First-principles data

crystal	space group	theory	remark	mixing enthalpy with respect to Pmm2 Cu6SnGe and Pmm2 Cu6SnSi [meV/atom]
Cu12Sn2SiGe	Fmm2	rSCAN	doubtful: it includes the strain energy of another functional's geometry	0.182